Within r²SCAN+U, CaMnAlF7 [P2/m] is found to have a D$_{calc}$ of 2.96 g/cm^3 and an E$_{compound}$ − E$_{competing}$ phases of 42 meV atom⁻¹.